Calculated properties

rhombohedral PbSnS3 (space group R3m), +2.4% biaxial strain in the (0001) plane, other dimensions held | PBE | density of states within about 0.2 eV of the Fermi level 0.190 states/eV per atom
tetragonal CuSn2ZnO4 (space group P4mm), at 2 GPa | LDA | density of states within about 0.2 eV of the Fermi level 0.223 states/eV per atom
trigonal TaMoSeSTe2 (space group P3m1) | LDA | density of states within about 0.2 eV of the Fermi level 0.576 states/eV per atom
cubic Nb6AlSb (space group Pm-3) | LDA+SOC | density of states within about 0.2 eV of the Fermi level 1.384 states/eV per atom
orthorhombic ZrMo2N3 (space group Immm) | r2SCAN | density of states within about 0.2 eV of the Fermi level 0.471 states/eV per atom
In2NAs (space group P-4m2) | PBEsol (remark: doubtful) | density of states within about 0.2 eV of the Fermi level 0.154 states/eV per atom
Nb3RuCN2 (space group I4mm), at 6 GPa | rVV10 | density of states within about 0.2 eV of the Fermi level 0.579 states/eV per atom
Ta2W2MoN5 (space group P3m1), +1.6% biaxial strain in the (0001) plane | PBEsol (remark: doubtful: the k-mesh, or the interpolation on it, may be too coarse) | density of states within about 0.2 eV of the Fermi level 0.401 states/eV per atom